DFT results

formula; symmetry; case; theory; remark; result; experiment
monoclinic Au2BiAsO8; C2; -; SCAN; doubtful: it includes the strain energy of another functional's geometry; E_form -0.6 eV atom⁻¹; -
tetragonal Li5Cl4Br; I4/mmm; -; PW91; -; harmonic mean of the directional hole effective masses 1.020 m₀; -
tetragonal La2RuCuSb4; P-4m2; -0.5% biaxial strain in the (100) plane; DFT-PBE; -; calculated band gap 0.0 eV; -
CrVO4; Cmmm; -2% uniaxial strain along [001]; DFT-PBEsol; -; total magnetic moment per atom 0.5 Bohr magnetons per atom; -
tetragonal CsRbSnI6; P4_2/mmc; -; DFT-PBEsol; -; calculated band gap 0.0 eV; -
CoZn2O3; Cmc21; spins ferromagnetic; DFT-PBEsol; doubtful: it includes the strain energy of another functional's geometry; E_form -1.1 eV atom⁻¹; -
InGaSSe; -; sheet, -1% biaxial strain in its plane; DFT-r2SCAN; doubtful; conduction band minimum below the vacuum level 4.2 eV; -
tetragonal Th2BiO2I; P4mm; -; DFT (LDA); -; DOS within ~0.2 eV of E_F 0.093 states/eV per atom; -
rhombohedral Si5CGe4; R3m; -1% uniaxial strain along [0001]; DFT-PBEsol; -; "DOS within ~0.2 eV of E_F 0.098 states/eV per atom; E_strain 1.155 meV per atom; uniaxial normal stress (compression negative) -1.947 GPa"; -
monoclinic IrCoSi2; P2_1; -1.2% uniaxial strain along [001]; DFT-PBE; -; "a 4.623 angstrom; lattice constant b 4.651 angstrom; c-axis length 4.570 angstrom; density ρ 10.39 g/cc; nearest-neighbor distance averaged over all atoms 2.369 angstrom; shortest Si–neighbor distance in the first coordination shell 2.332 angstrom"; -
orthorhombic Cu2MnSnSe4; Pmm2; -; DFT-PBEsol; -; cell volume per atom 24 Å³/atom; -
SnSSe; -; sheet; DFT-PBE; -; E_vac − E_VBM 6.0 eV; -
orthorhombic Ca2Sn; -; +2.25% shear strain between [010] and [100]; DFT-r2SCAN; -; calculated band gap 0.3 eV; unstrained Ca2Sn (Pnma): band gap 0.9 eV (298 K)
trigonal CsTlCl2; P-3m1; -; GW (G0W0 from PBE); -; calculated minimum direct band gap 5.683 eV; -
rhombohedral SnSi4C3Ge2; R3m; at 6 GPa; PET-MAD-S 1.6 (machine-learned potential); -; cell volume per atom 15 Å³/atom; -
trigonal Cu2GaAl2; P3m1; -; PET-OMat-S (machine-learned potential); -; E_form -0.1 eV atom⁻¹; -
tetragonal RbNbO3; P4mm; -; GW (G0W0 from LDA); -; calculated minimum direct band gap 4.325 eV; -
GeSiN2O; Cc; -; GW (G0W0 from PBE); -; calculated minimum direct band gap 5.755 eV; -
tetragonal KNaGa2Te4; I422; -1% uniaxial strain along [110]; MACE-MPA-0 (machine-learned potential); without LO-TO splitting; highest optical phonon frequency at Γ 208 cm^-1; -
WGeSi; I4mm; -; DFT-PBEsol; -; "DOS within ~0.2 eV of E_F 0.162 states/eV per atom; ⟨v_F⟩ 4.936 10⁵ m/s"; -
rhombohedral Ru4SnSi3; R3; -; DFT-PBEsol; without LO-TO splitting; highest optical phonon frequency at Γ 410 cm^-1; -
monoclinic NbWS4; Cm; -; GFN1-xTB (tight binding); -; cell volume per atom 16 Å³/atom; -
rhombohedral TiCrO3; R32; +2% biaxial strain in the (0001) plane; DFT-PBE; doubtful; "DOS within ~0.2 eV of E_F 0.285 states/eV per atom; electron spin polarization in an energy window around E_F -69.16 %"; -
trigonal SiSe2; P3_121; -; GW (G0W0 from PBE); -; calculated band gap 2.4 eV; SiSe2 (phase not stated): band gap 2.4 eV
HfW2MoN4; P-6m2; +1% uniaxial strain along [0001]; DFT-PBEsol; -; cell volume per atom 10 Å³/atom; -
MnCoPt2; Pmmm; -; DFT-PBEsol; -; "density ρ 15.70 g/cc; nearest-neighbor distance averaged over all atoms 2.638 angstrom; a 2.701 angstrom; lattice constant b 3.657 angstrom; c-axis length 5.396 angstrom; average of the 12 shortest interatomic distances from the Pt site 2.662 angstrom"; -
In3AlO6; R3; +1.6% biaxial strain in the (0001) plane; HSE06@PBE; -; calculated band gap 3.3 eV; -
rhombohedral ScLaBiAlO6; R3; -; SevenNet-l3i5 (machine-learned potential); -; bulk modulus B_0 137 GPa; -
orthorhombic GeSn4C; Imm2; -; DFT-PBEsol; -; calculated band gap 0.0 eV; -
seifertite (SiO2); Pbcn; -; DFT-PBE; -; total (electronic + ionic) dielectric constant 12; SiO2 (amorphous, silica glass): static permittivity 3.8 (298 K)
orthorhombic Ni3AgCu2Sn2; Cmmm; -0.8% biaxial strain in the (100) plane; PET-OMat-S (machine-learned potential); -; "E_strain 0.834 meV per atom; ⟨σ_∥⟩ (tension positive) -1.183 GPa"; -
orthorhombic NiSi; Pnma; at 8 GPa; DFT-PBEsol; -; "d_max from Ni to its first coordination shell 2.622 angstrom; relative volume change -3.958 %"; -